{"formula": "Hf1 O6 Ru1 Sr2", "sg": "I4/m", "xc": "HSE06", "maximum atom-resolved spin moment [μ_B]": 1.496}